gaseous Ru(acac)(cod), name: (acetylacetonato)(1,5-cyclooctadiene)ruthenium by G0W0@ωB97X-D3(BJ)//ωB97X-D3(BJ) (remark: not checked against measurements) → binding energy of occupied level 37 (counted from the highest, with levels of like energy grouped) 21.1 eV, binding energy of occupied level 38 (counted from the highest, with levels of like energy grouped) 21.7 eV, binding energy of occupied level 39 (counted from the highest, with levels of like energy grouped) 22.4 eV, binding energy of occupied level 40 (counted from the highest, with levels of like energy grouped) 23.9 eV, binding energy of occupied level 41 (counted from the highest, with levels of like energy grouped) 24.4 eV, binding energy of occupied level 42 (counted from the highest, with levels of like energy grouped) 25.6 eV